Calculated properties

Compound; Symmetry; Theory; Lightness (L*); a* value; b*; CIELAB chroma C*
TiRhIrGa; F-43m; r²SCAN; 75; 0.00; 5; 5
Ag₂Zn₅Al; Pbam; r²SCAN; 94; -1; 5; 5
Sc₃MgRh₂; P4/mmm; r²SCAN; 73; 4; 13; 13
Ba4Zn6F19; I23; r²SCAN; 14; -4; -8; 9
Ta₂Mo₃; P4/mmm; r²SCAN; 78; 2; 2; 3
CaRhPdP2; I-4m2; r²SCAN; 73; 5; 2; 6
LaPd₈; I4/mmm; r²SCAN; 79; 0.00; 10; 10
Hf2ZrZnN; Cmcm; r²SCAN; 76; -1; 6; 6
La₂Cu₃Ga₅; P-4m2; r²SCAN; 78; 1; 2; 3
PtIn₃Ga₃Ge₂; P-62m; r²SCAN; 90; -1; 0.00; 1
Cr₅Pt₃; Cmmm; r²SCAN; 78; 0.00; -5; 5
Ag2Bi; Fd-3m; r²SCAN; 84; -2; 4; 4
Ba₂CmReO₆; Fm-3m; r²SCAN; 47; -1; -2; 3
TaSeS; R3m; r²SCAN+rVV10; 61; 1; -3; 3
LaYRh; P2₁/c; r²SCAN; 75; 5; 8; 9
Mg8In3Ga2; Cmmm; r²SCAN; 85; -2; -5; 5
YNiIrGe₂; P4/nmm; r²SCAN; 76; -3; 3; 5
Ti₂RuPd; P4/mmm; r²SCAN; 73; 3; -4; 5
Cu₃Ag₅; P4mm; r²SCAN; 91; 2; 14; 14
HfAgZn14; Amm2; r²SCAN; 88; 0.00; -1; 1
Mg₂Ir₂Zn; P4/mbm; r²SCAN; 81; -2; 8; 9
Ni₂Cu₆Au; R-3m; r²SCAN; 85; -2; 3; 3
RbIrCdIn2; P4/mmm; r²SCAN; 71; 0.00; -3; 3
YZn₂Ga; Amm2; r²SCAN; 80; -1; -1; 1
niobium diarsenide; C2/m; r²SCAN; 75; 1; -1; 1
La₂ZnAs₄; I-4m2; r²SCAN; 66; 3; -4; 5
Y₆As₂PSe₃; C2/m; r²SCAN; 48; -10; -15; 18
La6SnAs2Se3; C2/m; r²SCAN+rVV10; 59; -2; -6; 6
NiPd₄Zn₅; P4/mmm; r²SCAN; 79; 3; 5; 6
L12 TiRh₃; -; r²SCAN; 84; 4; -5; 6
SrIn2Ge2; P-3m1; r²SCAN; 77; 1; -6; 7
TaNb₄Mo₅; P4/mmm; r²SCAN; 78; 3; -2; 4